* LiTa$_{2}$N$_{3}$ [Pmmn]: r²SCAN magnetic moment per atom 0.00 Bohr magnetons per atom